Simulation summary

Cs3RbAg2Bi2 in Pm, neutral Ag vacancy, 32-atom cell by r²SCAN+D3(BJ) (remark: doubtful: the cell isn't fully relaxed) => calculated width of the largest electronic gap close to E_F 0.878 eV, calculated HOMO-LUMO gap 0.000 eV
AgCrTiS₄ in I2₁2₁2₁, neutral Ag vacancy (V_Ag), 28 atoms per supercell by HSE06 (remark: doubtful: the moment doesn't fit the electron count, so bands are partly filled on this k-mesh) => calculated width of the largest electronic gap close to E_F 0.663 eV, calculated HOMO-LUMO gap 0.000 eV, cell spin magnetic moment 12 μB, largest on-site spin moment 3.005 μB